DFT results

Compound	Symmetry	Theory	Largest sphere-integrated spin magnetic moment [μ_B]
monoclinic Ga₄NbO₈	C2/m, no. 12	DFT (r2SCAN)	0.26